The (11-20) surface of Zn4Se3S (R3m) was studied in r²SCAN (remark: on (11−20), next to S and Zn), where its barrier to splitting adsorbed H2 in r2SCAN equals 1.14 eV, its barrier to splitting gaseous H2 in r2SCAN equals 1.08 eV, its energy of H2's fragments side by side in r2SCAN equals 0.82 eV and its transition-state energy for splitting H2 in r2SCAN equals 1.08 eV.
The (001) surface of Sc2TiN3 (I4/mmm) was studied in r²SCAN (remark: on (001), next to N and Sc), where its barrier to splitting adsorbed H2 in r2SCAN equals 0.71 eV, its barrier to splitting gaseous H2 in r2SCAN equals 0.634 eV, its energy of H2's fragments side by side in r2SCAN equals 0.59 eV and its transition-state energy for splitting H2 in r2SCAN equals 0.63 eV.
Within r²SCAN, tetragonal Li₂GeVO₅(101) (P4/nmm) (remark: on (101), nearest to O and V) is found to have a barrier to splitting adsorbed H2 in r2SCAN of 0.74 eV, a barrier to splitting gaseous H2 in r2SCAN of 0.612 eV, an energy of H2's fragments side by side in r2SCAN of 0.21 eV and a transition-state energy for splitting H2 in r2SCAN of 0.61 eV.
Within r²SCAN, the (110) surface of Ta5As4 (I4/m) (remark: on (110), nearest to Ta) is found to have a barrier to splitting adsorbed H2 in r2SCAN of 0.43 eV, a barrier to splitting gaseous H2 in r2SCAN of 0.1 eV, an energy of H2's fragments side by side in r2SCAN of -0.24 eV and a transition-state energy for splitting H2 in r2SCAN of 0.10 eV.